Al9Co3Si (P63/mmc, no. 194) by DFT (r2SCAN) => T_c (μ* = 0.10) 0.00 K, T_c (μ* = 0.16) 0.00 K
Al2CaSi2 (P-3m1, no. 164) by DFT (r2SCAN) => axial thermal expansivity (1/a)(da/dT) at 300 K 8.5 ×10⁻⁶ K⁻¹, b-axis CTE at 300 K 8.5 ×10⁻⁶ K⁻¹, α_c(300 K) 15.2 ×10⁻⁶ K⁻¹